DFT results

Pd8Ge2Bi (space group C2/m, No. 12)
functional: r²SCAN
elastic shear modulus: 35.4 GPa
E: 97.7 GPa
ν: 0.38
crystal density: 11.3 g cm⁻³
bulk modulus (K): 132 GPa
universal elastic anisotropy (AU): 1.4